First-principles data

r2SCAN+rVV10 gives the (100) facet of CoPt₂W (space group I4/mmm) (film 7.5 angstroms in thickness) a work function of 5.23 eV.
r²SCAN predicts that the (0001) facet of MoGe₂ (molybdenum digermanide) (space group P6₂22) (film 6.7 angstroms in thickness) has a work function of 4.34 eV.
GGA-PBEsol gives a (110) film of Cs2NaTiCl6 (about 11 Å thick, with F for the outermost Cl) a work function of 3.21 eV.
HSE predicts that a (001) slab of Pd₂Te (thickness ~12 Å, Ni replacing the outermost Pd atoms) has a work function of 4.42 eV.
r²SCAN predicts that the (100) facet of BiIn₁₀Sn₄ (space group I4/m) (film 11.2 angstroms in thickness) has a work function of 4.15 eV.
r2SCAN+rVV10 gives the (110) surface of TiAuAl (space group I4mm) (8.3 Å film) a work function of 4.46 eV.
HSE predicts that a (112̄0) slab of Ba₂Pt (thickness ~9 Å, Cu replacing the outermost Pt atoms) (remark: doubtful: this k-mesh is coarse for a metal) has a work function of 2.42 eV.
SG4 gives the (001) facet of NbNiSi (space group Pnma) (film 3.5 angstroms in thickness) a work function of 4.04 eV.
HSE gives a (110) slab of InPd₂Zr (thickness ~9 Å, Cd replacing the outermost In atoms) a work function of 3.96 eV.
HSE gives the (001) facet of Ag₇Al₃ (space group P1̄) (film 14.0 angstroms in thickness) a work function of 4.17 eV.
HSE gives the (101̄0) facet of In₂La₃Mg₃Pd (space group P6̄2m) (film 13.2 angstroms in thickness) a work function of 2.97 eV.
r2SCAN+rVV10 predicts that the (100) facet of Cu₂MnNi (space group I4̄m2) (film 7.2 angstroms in thickness) has a work function of 4.37 eV.